Computed values

When Cu2 S1 (P43212) (no spin) is calculated with r2SCAN+rVV10, the energy of formation is -0.20 eV/atom. When Cu2 S1 (α) is measured, the formation enthalpy is -79.5 kJ/mol (298.15 K).